WC gives ScNi₅ in F4̄3m (remark: doubtful: it includes the strain energy of another functional's geometry) a formation energy of -0.25 eV/atom.